Simulation summary

the reaction Al(CH3)3Cl* → Al(CH3)2Cl* + CH3* on Al/Co-terminated CoAl(110) | harmonic transition-state theory on r2SCAN+rVV10//rev-vdW-DF2 (remark: the same calculation in rev-vdW-DF2 missed its lab check on barriers; no saddle, as the path falls straight to the products; the slab's lower magnetic state isn't used; further bonds break past the saddle) | log10 of the forward rate constant in s⁻¹ at 200 °C 9.8 | log10 of the forward rate constant in s⁻¹ at 300 °C 9.8 | log10 of the forward rate constant in s⁻¹ at 400 °C 9.9 | common logarithm of the rate constant of the back reaction in s⁻¹ per site, at 300 °C and unit coverages 0.1
amorphous InGaZnO4, O atom (bonded to 1 In, 1 Ga and 1 Zn; 3.39 Å from the defect) at interstitial H (charge -1; as a hydroxyl; nearest metals In at 2.6 Å, Zn at 2.6 Å, Ga at 2.7 Å, In at 2.7 Å and In at 2.7 Å) | HSE06 on r2SCAN geometries (remark: such values missed their lab check; a learned potential made the glass; metals trap two of the electrons, and in HSE06 such forms are almost never as stable as charge +1) | C_Q(¹⁷O) 5.24 MHz
electron-impact ion-pair formation from gas-phase MnOCl2 giving rearranged MnOCl⁺ and Cl⁻ | B2GP-PLYP-D3(BJ)//ωB97X-D3(BJ) (remark: not checked against measurements; spin-contaminated; a ground state's spin is unsure) | Eth (thermochemical, 0 K) 8.66 eV
gas-phase reaction SiF3(OiPr) → SiF3(OH) + propene | ωB97M-V//PBE0-D3(BJ) (remark: not checked against measurements) | one-step enthalpy of the transition state relative to the reactants at 298 K 221.9 kJ/mol | single-step Gibbs free energy barrier at 298 K and 1 bar 220 kJ/mol | single-step Gibbs free energy barrier at 500 K and 1 bar 219 kJ/mol | single-step Gibbs free energy barrier at 700 K and 1 bar 217 kJ/mol
wurtzite AlN with Mg on 16.7% of the cation sites and V on 8.33% of the cation sites, stress-free, one quasi-random Al36Mg8V4N48 cell, single domain | HSE06 (remark: not checked against measurements) | e33 1.57 C/m2 | e31 -0.52 C/m2 | e15 -0.24 C/m2 | effective piezoelectric stress coefficient e31,f of a clamped film -1.10 C/m2
gaseous EtNH2, name: ethylamine | r2SCAN-D4//ωB97X-D3(BJ) (remark: this method's mean absolute error is over its lab check's limit) | vertical IE 9.22 eV
RP Sr5Ti4O13, (001)-oriented film under +0.5% biaxial strain, space group C2/c, axes of the ideal Ruddlesden-Popper cell with a ≤ b | LDA (remark: the same calculation in r2SCAN+rVV10 missed its lab check; functionals disagree on whether it's polar; r2SCAN+rVV10 missed a lab check of how strain shifts anatase's soft mode) | frequency of the a-polarised soft phonon 44 cm^-1 | soft-mode wavenumber along b 44 cm^-1 | c-axis soft-mode frequency 174 cm^-1 | fractional soft-mode contribution to ε_ion along a 0.43 | soft-mode share of the b-axis lattice permittivity 0.43 | soft-mode fraction of the ionic dielectric tensor component ε_ion,cc 0.13
gas-phase dissociative electron attachment e⁻ + GaH2Me → GaH2 + CH3⁻ | ωB97M-V//ωB97X-D3(BJ) (remark: not checked against measurements) | Eth (thermochemical, 0 K) 3.17 eV
HF-mediated Si–O bond scission in the SiO2 model cluster Si(OSiH3)F2-OSiH3 in water, microsolvated by 6 extra waters, 1 mol/L etchant, associative route, not the most favorable path found | ωB97M-V/C-PCM//B3LYP-D4 (remark: this method missed its lab check) | effective activation Gibbs energy at 25 °C (maximum rise above the lowest preceding minimum, reactants included) 52.3 kJ/mol
two-atom system of uncharged Cl and La in free space, lowest-lying state found, central collision (b = 0), energy in the centre-of-mass frame | scalar-relativistic Hartree-Fock (remark: not checked against measurements) | distance of closest approach r0 at E = 1000 eV 0.592 Å | distance of closest approach r0 at E = 3000 eV 0.4027 Å
a-Si2N2O with NH2, OH and NH surface densities of 1.7, 3.4 and 3.4 nm⁻², reaction O-H* + B2H6 → O-BH2* + BH3* + H2 (with further changes of bonds), 1.18 nm² of surface per supercell | ωB97M-V//r2SCAN+rVV10 (remark: r2SCAN+rVV10 missed its lab check on barriers; a lower path may exist; its edge-sharing tetrahedra may be unusually reactive; one patch of a glass that a learned potential made; other bonds change too; the slab has a lower form) | reaction barrier from the adsorbed state 0.95 eV | apparent barrier (transition state vs. separated reactants) 0.53 eV
AlN(0001) (initially 0.75 ML NH2 + 0.25 ML NH3 filling the Al top sites) with 3.0 Cl atoms per nm² in place of NH2, reaction NH2(surface) + 1/2 Cl2(g) → Cl(surface) + 1/2 N2(g) + H2(g), periodic surface cell, 1.00 nm² in area | HSE06//r2SCAN+rVV10 (remark: not checked against measurements; the polar slab has an unscreened field) | integral reaction energy at this coverage, averaged from zero coverage -0.86 eV
P21/c monoclinic Hf0.5Zr0.5O2 with 3.12% Y and 3.12% Gd cation-site substitution and 1.56% compensating O-site vacancies, zero stress, one Hf15Zr15YGdO63 special quasirandom structure (SQS) | LDA (remark: not checked against measurements) | one third of the trace of the optical dielectric tensor 5.05
hexagonal gallium nitride, Li dopant on a Ga site, charge -2, defect conc. 1E20 cm-3, w/o free-carrier scattering | HSE06 (partly with r2SCAN force constants) + T-matrix and Boltzmann transport (remark: the same calculation in r2SCAN missed its lab check on dopants that give free carriers; the defect's scattering is probably a little low) | defect contribution to the mean phonon scattering rate at 1 THz 0.086 ns⁻¹ | defect contribution to the mean phonon scattering rate at 1.5 THz 0.42 ns⁻¹ | defect contribution to the mean phonon scattering rate at 2 THz 1.3 ns⁻¹ | defect contribution to the mean phonon scattering rate at 3 THz 6.4 ns⁻¹ | defect contribution to the mean phonon scattering rate at 4 THz 25 ns⁻¹ | defect contribution to the mean phonon scattering rate at 6 THz 65 ns⁻¹
low-cristobalite SiO2(101) carrying 4.9 single silanol (≡Si–OH) sites per nm², etch step (*O)3Sn(OH) + HCl(g) → (*O)3SnCl + H2O(g) (HCl replacing OH; Sn in place of the reacting Si atom), simulation box with 1.63 nm² in-plane area | HSE06-D3(BJ)//r2SCAN+rVV10 with a CCSD(T) cluster correction (remark: not checked against measurements) | reactant adsorption energy (negative if bound) -0.34 eV | energy of the separated products relative to the separated reactants -0.55 eV | energy of the adsorbed products relative to the separated reactants -1.12 eV | E_des of the gaseous product 0.57 eV
monoclinic ZrO2 (P21/c), Cl on O's site next to a vacancy of O, charge -2, spin 1/2, on the O site with 4 Zr at a mean 2.21 Å and the O site with 3 Zr at a mean 2.09 Å, about C1 symmetry, nucleus: O with 4 Zr at 2.14 to 2.30 Å, 2.3 Å from the atom with the most spin | PBEsol on HSE06 geometries | a_iso(¹⁷O) -0.88 MHz | anisotropic part b of the ¹⁷O hyperfine interaction (A∥ = a_iso + 2b) -2.27 MHz | Voronoi spin population of the atom 0.028 electrons
single Ir adatom at a B-type step on Ir(111) with 50% Ru in the edge row, at every other site | PBEsol (remark: the same calculation in r2SCAN+rVV10 missed its lab check on barriers; the added element's arrangement is assumed) | terrace hopping barrier, upper terrace 0.432 eV | migration barrier along the step bottom, by hopping 0.953 eV | activation energy for hopping down over the step edge, starting at the upper edge 0.379 eV | Ehrlich–Schwöbel barrier via hopping (saddle-point energy at the step minus that on the terrace) -0.336 eV | step-descent barrier by exchange, from the upper step edge 0.543 eV | Ehrlich-Schwoebel (ES) barrier, exchange mechanism, as descent saddle minus terrace saddle -0.172 eV
tetragonal copper dialuminide (I4/mcm, No. 140), migration of the Ar interstitial, fastest direction: [001] | RPBE + harmonic transition-state theory on rescaled r2SCAN geometries and vibrations (remark: not checked against measurements; the small cell strains the interstitial, raising its energy; the small cell strains the saddle, raising its energy; one saddle of the network is mostly a move of host atoms, with an assumed prefactor; most of the impurity would be trapped at vacancies, so a measured diffusivity would be lower) | common logarithm of the diffusion constant in m² s⁻¹ at 100 °C -9.5 | common logarithm of the diffusion constant in m² s⁻¹ at 400 °C -8.5 | common logarithm of the diffusion constant in m² s⁻¹ at 800 °C -8.0 | diffusion Ea (local Arrhenius slope, 400 °C) 0.18 eV | log₁₀[D₀/(m² s⁻¹)] at 400 °C -7.1
reaction acac* → CH3C(CH)O* + CH3CO* on Ru(10-15), acac: acetylacetonate | optB88-vdW//rev-vdW-DF2 (remark: not checked against measurements) | surface reaction energy ΔE, each adsorbate in its own cell 0.14 eV
gas-phase reaction MoH2Cp2 + Si(OH)(OSiH3)3 → MoHCp2(OH) + SiH(OSiH3)3, second reactant: a molecular model of a lone silanol; surface modeled: silica | transition-state theory with Eckart tunneling on ωB97M-V//ωB97X-D3(BJ) (remark: not checked against measurements) | decadic logarithm of the reaction rate constant in cm³ per molecule per second at 100 °C in the high-pressure limit -43.3 | decadic logarithm of the reaction rate constant in cm³ per molecule per second at 200 °C in the high-pressure limit -37.9 | decadic logarithm of the reaction rate constant in cm³ per molecule per second at 300 °C in the high-pressure limit -34.2 | decadic logarithm of the reaction rate constant in cm³ per molecule per second at 400 °C in the high-pressure limit -31.7
two-atom system of uncharged Ne and Tc in free space, lowest of the calculated electronic states | scalar-relativistic r2SCAN | energy difference ΔE between the second-lowest and lowest electronic configurations found at a separation of 0.2 Å 0.38 eV | energy difference ΔE between the second-lowest and lowest electronic configurations found at a separation of 0.3 Å 0.86 eV | energy difference ΔE between the second-lowest and lowest electronic configurations found at a separation of 0.35 Å 0.92 eV | energy difference ΔE between the second-lowest and lowest electronic configurations found at a separation of 0.6 Å 0.20 eV | energy difference ΔE between the second-lowest and lowest electronic configurations found at a separation of 0.7 Å 0.50 eV | energy difference ΔE between the second-lowest and lowest electronic configurations found at a separation of 0.8 Å 0.71 eV
the gas-phase dissociative electron attachment e⁻ + SiMe2(NiPr2) → SiMe2⁻ + NiPr2 | B2GP-PLYP-D3(BJ)//ωB97X-D3(BJ) (remark: not checked against measurements) | Eth (thermochemical, 0 K) 2.44 eV
a-InGaZnO (In:Ga:Zn = 4:1:1), In atom (with a share of the trapped electrons; neighbours O at 2.11, 2.15, 2.17 and 2.31 Å; nearest metal In at 2.97 Å; 2.84 Å from the defect) at interstitial H (charge -1; as a hydroxyl; nearest metals In at 2.4 Å, Zn at 2.6 Å, In at 2.8 Å, In at 2.8 Å and In at 3.1 Å) | LAK on r2SCAN geometries (remark: such values missed their lab check, which had only other elements; a learned potential made the glass; metals trap two of the electrons, and in HSE06 such forms are almost never as stable as charge +1; includes a lasting rearrangement of the glass) | ¹¹⁵In NMR quadrupolar coupling parameter C_Q 287 MHz | EFG asymmetry parameter η 0.28
isolated Sb atom on a single WSe2 layer, prior to any reaction with the substrate | rev-vdW-DF2 (remark: the same calculation in r2SCAN+rVV10 missed its lab check) | atomic binding energy to the surface, referenced to the atom in vacuum (positive if bound) 0.30 eV
disordered RuO2 adlayer on Ru(0001) with surface OH coverage of 3.8 per nm² (model of native RuOx on Ru), reaction Hf(NMe2)4 → C8H23HfN4* + H* (by C-H scission; Hf(NMe2)4 = tetrakis(dimethylamido)hafnium), 1.57 nm² of surface per supercell | rev-vdW-DF2//r2SCAN+rVV10 (remark: r2SCAN+rVV10 missed its lab check on barriers; its electronic state is in doubt; one patch of a glass that a learned potential made) | apparent barrier (transition state vs. separated reactants) -2.04 eV
the aqueous cleavage of the Si-Sn bond of SiF3-SnH3 (a cluster model of SiGeSn) by HF, 3 further explicit waters, etchant at 1 mol/L, associative path | PBE0-D3(BJ)/SMD//B3LYP-D4 (remark: this method missed its lab check; the change with temperature is unreliable) | log10 of the reaction rate per bond in 1/s from the Eyring equation at 80 °C with 1 M etchant 2.9
VP2 (C2/m) | optB88-vdW//rev-vdW-DF2 (remark: not checked against measurements) | free energy of formation from the elements (solid V + black phosphorus) at 200 °C, harmonic approximation -0.564 eV atom⁻¹ | free energy of formation from the elements (solid V + black phosphorus) at 300 °C, harmonic approximation -0.557 eV atom⁻¹ | free energy of formation from the elements (solid V + black phosphorus) at 400 °C, harmonic approximation -0.549 eV atom⁻¹
gaseous Se(SMe)2, name: bis(methanethiolato)selenium | ωB97M-V without VV10//ωB97X-D3(BJ) | electric dipole moment 0.92 D
As_2O≡Ga• near Al2O3 on cation-terminated In0.5Ga0.5As(001), 0.5 Å into the In0.5Ga0.5As from interface 2, the lower cation-terminated (001) face of In0.5Ga0.5As against Al2O3, total charge 0, reaction: Ga-H + HF → Ga-F + H2 | RPBE (remark: one path at one site in one model; not checked against measurements) | IS energy vs. isolated neutral passivated site + HF(g) 0.14 eV | saddle-point energy measured from the neutral passivated site and a gas-phase HF molecule at infinite separation 0.24 eV | energy of the reaction end point, taking the isolated charge-neutral passivated site plus HF(g) as zero -0.47 eV | reaction energy from isolated reactants to isolated products -0.91 eV
the aqueous cleavage of the Si-O bond of Si(OH)2-O in the ring Si(OH)2O(SiH2O) (a cluster model of strained SiO2) by HF, 3 further explicit waters, etchant at 1 mol/L, associative path | ωB97M-V/SMD//B3LYP-D4 (remark: this method missed its lab check) | effective activation Gibbs energy at 25 °C (maximum rise above the lowest preceding minimum, reactants included) 29.8 kJ/mol | log10 of the reaction rate per bond in 1/s from the Eyring equation at 25 °C with 1 M etchant 7.6 | log10 of the dilute-limit bimolecular TST rate constant per bond in M⁻¹ s⁻¹ at 25 °C 7.6
diamond cubic Si (Fd-3m), As on Si's site next to C on Si's site, net spin 1 μB at charge 0 and 0 μB at charge -1 | DD-r2SCAN + one-dimensional multiphonon theory with HSE06 coupling (remark: the pair isn't bound at some charges; such values missed their lab check badly, and real capture can be far faster) | direct nonradiative multiphonon electron capture cross section at T = 300 K, initial charge state 0 9.8e-15 cm²
TiO2(001) (anatase, hydroxylated, terminal OH at 4.7 nm⁻²), Cl atom (in ClMoO2; bonded to Mo) of the adsorbed product of the step O-H* + MoO2Cl2 → O-MoO2Cl* + HCl, at a coverage of 0.78/nm² | PBEsol ΔSCF on r2SCAN+rVV10 geometries (remark: not checked against measurements; the real surface's full reconstruction is left out; the product may have lower forms) | Cl 2p3/2 core-level shift (CLS) from the line of Cl bound to Mo in gas-phase MoO2Cl2 -1.89 eV